First-principles data

Task: estimate the r²SCAN+rVV10 result for the (100) surface plane of ZrY$_{3}$O [Pm$\bar{3}$m, cubic].
Answer: surface energy 1.26 J/m²

Q: What does derived from HSE06, and from the study of doping limits (r²SCAN, against HSE06's band edges) give for Pt$_{3}$CaO$_{6}$ [Cmmm, orthorhombic]?
A: The span between the two doping limits is 2.36 eV.

Q: What does r²SCAN+rVV10 give for InSbTe$_{2}$ [R3m, rhombohedral]?
A: The net magnetic moment is 0.00 μB per atom.

Task: estimate the HSE06+D3 result for DyAsTe [Pnma, orthorhombic].
Answer: density 8.60 g/cm³ and energy above competing phases -124 meV/atom

Q: What does DFT (r2SCAN) give for orthorhombic perovskite InLaO$_{3}$?
A: The density is 7.12 g/cm³, the energy above competing phases is -31 meV/atom and the cohesive energy is 5.77 eV/atom.

Q: What does DFT (r2SCAN) give for In$_{2}$AuPd [P$\bar{3}$m1, trigonal]?
A: The formation energy is -0.41 eV per atom.

Task: estimate the the study of a defect (r²SCAN, against HSE06's band edges, with one trapped carrier's self-interaction removed) result for Te on Sr's site in SrPdTeO6 [P312].
Answer: defect's formation energy in mid-gap, under the growth that favours it 2.06 eV

Q: What does DFT (r2SCAN) give for the (12-32) surface of ErCu4Be [R3m]?
A: The surface energy is 1.78 J/m².

Q: What does DFT (r2SCAN) give for Zr3PtC [Cmcm]?
A: The energy of the cheapest swap of two unlike atoms is 3.85 eV.

Q: What does HSEsol give for layered perovskite Ti$_{2}$Ca$_{3}$O$_{7}$?
A: The formation energy is -3.33 eV per atom.
When Ti2Ca3O7 (Cmc21) is measured, the formation enthalpy is -4004 kJ/mol (298 K).

Q: What does DFT (r2SCAN) give for Sn$_{18}$GaHf$_{36}$P$_{17}$ [P$\bar{3}$m1, trigonal]?
A: The volume is 20.5 Å³ per atom.

Task: estimate the DFT (r2SCAN) result for the (001) surface plane of V$_{20}$Si$_{4}$C$_{7}$P [Cmm2, orthorhombic].
Answer: surface energy 2.77 J/m²